Simulation summary

We ran r2SCAN on Fe₂GeSiY [No. 107] and found that its magnetic moment is 1.03 μB per atom.
When LiSnPS [Pca21] is calculated with G0W0 from r2SCAN, the calculated excess of the least direct gap over the band gap by G0W0, before the exciton is 0.00 eV.